When BiY2P3 in #187 (in the unit cell of Y2TlP3) is calculated with r²SCAN, the computed energy band gap is 0.00 eV.